Simulation summary

| Formula | Space group | Case | Method | Remark | Result |
|---|---|---|---|---|---|
| TiN | Fm-3m, cubic | ordered alloy with C substituting for 1 of 8 N atoms, neutral Ti8N7C cell of symmetry Fm-3m, in tension along [100], other stresses relaxed | DFT (PBEsol) | not checked against measurements; earlier instabilities weren't tested; the pure host has one before its peak | ideal tensile strength (first peak of the true stress) 33.2 GPa; engineering tensile strain at the peak stress 15 % |
| GaN | P63mc, hexagonal | ordered alloy with B substituting for 1 of 8 Ga atoms, wurtzite-type, uncharged Ga7BN8 cell in space group P3m1, [0001] tensile loading with all other stresses relaxed to zero | HSE06 on r2SCAN geometries | not checked against measurements; earlier instabilities weren't tested | ideal tensile strength (estimated at r2SCAN's peak strain) 27.7 GPa |